First-principles data

Compound, Space group, Method, Result
rhombohedral NiB4, #166, r²SCAN, cell volume per atom 7.3 Å³ per atom
RhPdSb, P4/nmm, r²SCAN, half-Heusler (C1_b) relative energy E_rel 109 meV/atom
wurtz-stannite Cu2ZnSiS4(110) surface, -, r2SCAN+rVV10, surface energy σ 0.50 J/m2
monoclinic Ca2Zr3O8, #12, r²SCAN, bulk modulus B0 122 GPa
monoclinic Na3Sc2IrO6, #12, r²SCAN, bulk modulus B0 119 GPa
orthorhombic Li3RhH4, #63, r²SCAN, bulk modulus B0 42 GPa
monoclinic Cu2ZnIn2S5, #8, HSE, HSE06 bulk modulus 68.6 GPa; HSE06 shear modulus G 28 GPa; HSE06 Young's modulus 75 GPa
trigonal AlSiO3, #162, r²SCAN, modulus of rigidity (G) 97 GPa; elastic modulus 244 GPa
tetragonal NdFeSi3, #107, the RPA on formation and cohesion (on r2SCAN's orbitals), RPA formation energy -0.49 eV atom⁻¹
tetragonal CoNi4Be, #123, PBEsol+DMFT at 600 K with a fixed double counting, "smaller of the magnetic-ion shares of the valence and conduction band edge states in DMFT, taken as 0 when no gap exists or a wide band sets it 0.00 %; site-averaged persistent magnetic moment μ_Co in DMFT 1.08 μ_B"
monoclinic CaGeTe2, #6, r²SCAN, enthalpy of formation -0.95 eV atom⁻¹
defect chalcopyrite CdGa2S4, I-4, r2SCAN+rVV10, bulk modulus B0 46 GPa